Calculated properties

rev-vdW-DF2 run on SiI adsorbed on Mo(110) already carrying 16.9 Si adatoms per square nanometre, 1.12 nm² surface supercell (remark: the surface itself rearranges) finished: Bader charge on the adsorbate (net) = -0.04 e, ΔΦ (after minus before adsorption) = 0.14 eV, upper end of the adsorbate's harmonic vibrational spectrum = 376 cm⁻¹
optB88-vdW//rev-vdW-DF2 run on OH* → H* + O* on Si-terminated CoSi₂(111) (remark: the same calculation in rev-vdW-DF2 missed its lab check) finished: forward activation barrier from the adsorbed reactant = 0.99 eV
r2SCAN+rVV10 run on Mg-Zr co-doped wurtzite AlN with 16.7% Mg and 16.7% Zr on the cation sites, (0001) film, +2% biaxial strain, one Al₃₂Mg₈Zr₈N₄₈ SQS (remark: not checked against measurements) finished: static k value perpendicular to the c-axis at fixed strain = 9.72, static relative permittivity ε_r along c at constant strain = 14.28
transition-state theory on HSE06-D3(BJ)//r2SCAN+rVV10 run on amorphous Si3N4 with 4.3 F and 4.3 NH per nm², reaction Ru(tmm)(CO)3 → Ru(tmm)(CO)2* + CO (Ru(tmm)(CO)3 = tricarbonyl(trimethylenemethane)ruthenium), 1.16 nm² cell, gas at 10 Pa (remark: r2SCAN+rVV10 missed its lab check on sticking probabilities; its edge-sharing tetrahedra may be unusually reactive; one patch of a glass that a learned potential made; the slab has a lower form; with estimated vibrations) finished: Arrhenius activation energy of the reaction from the adsorbed state at 250 °C = 1.97 eV, base-10 logarithm of the unimolecular rate constant from the adsorbed state in s⁻¹ at 250 °C = -5.7, lg(k_rev/s⁻¹), T = 250 °C = 5.8, log10 of the reaction probability per surface collision at 250 °C = -16.5
r2SCAN+rVV10 run on 5-layer stack of WS2 in AbA CaC AbA BcB CbC stacking, stacking sequence read from the bottom up, capital letters denote anions (remark: not checked against measurements) finished: VB edge position at Γ relative to E_vac on the upper side = -5.365 eV, projected weight of the highest-energy valence band state on layer 1 from the bottom = 2 %, projected weight of the highest-energy valence band state on layer 2 from the bottom = 14 %, projected weight of the highest-energy valence band state on layer 3 from the bottom = 35 %, projected weight of the highest-energy valence band state on layer 4 from the bottom = 38 %, projected weight of the highest-energy valence band state on layer 5 from the bottom = 10 %
PBE0-D3(BJ) run on gaseous Ti(NiPr2)4 finished: shortest Ti-N distance, centre to ligand = 1.928 Å, upper end of the range of central Ti to ligand N distances = 1.939 Å, partial charge on the central Ti from IAO population analysis = 1.33 e, net Bader charge on the Ti center = 2.12 e
r2SCAN+rVV10 run on organosilicate glass (SiCOH) with CH3/Si = 1 (Si₂₂C₂₂O₃₃H₆₆ model), one He atom, most stable site in a single supercell, center 2.59 Å from the nearest unperturbed host atom, shortest guest–host distance d(He–H) = 2.63 Å (remark: not checked against measurements; the glass is a bond-switching model) finished: dissolution energy (referenced to the free gas, negative if favorable) = -0.02 eV, zero-point energy correction to the solution energy = 0.02 eV
RPBE ΔSCF on r2SCAN+rVV10 geometries run on pristine RuAl (110) facet, C atom (bonded to H and 2 C, and to Ru of the surface; one of 2 alike) of intact adsorbed (benzene)(1,3-cyclohexadiene)ruthenium, θ = 1.00 nm⁻² (remark: its lab check passed, but had no case like this; partly dissociated, with a bond stretched by over 18%; at best metastable, as a reacted form is lower) finished: C 1s BE (vs. E_F, one-point calibration to experiment) = 284.23 eV